Task: estimate the PBEsol+SOC result for Cu2Ru3O8 (C2/m).
Answer: net magnetic moment μ 0.12 μ_B/atom

Q: What does DFT-LDA give for Mn2Ag2AlS6 (C2/m)?
A: The net magnetic moment μ is 0.45 μ_B/atom.

Task: estimate the TASK result for the (100) surface plane of TaFe2Pt intermetallic (I-4m2, #119) (3.7 Å slab).
Answer: net magnetic moment μ 1.20 μ_B/atom

Task: estimate the HSE result for FeIr2Ni8 intermetallic (C2/m, #12).
Answer: net magnetic moment μ 1.02 μ_B/atom

Q: What does HSE give for Ni2H (P-3m1)?
A: The net magnetic moment μ is 0.48 μ_B/atom.

Task: estimate the HSE result for the (11-20) surface of CsReCl6 (R-3) (4.7 Å film).
Answer: net magnetic moment μ 0.25 μ_B/atom

Task: estimate the DFT-LDA result for the (001) surface plane of Ni8Al intermetallic (I4/mmm, #139) (3.5 Å slab).
Answer: net magnetic moment μ 0.43 μ_B/atom

Q: What does GGA-PBEsol give for Fe3Co2Ga (C2/m)?
A: The net magnetic moment μ is 1.65 μ_B/atom.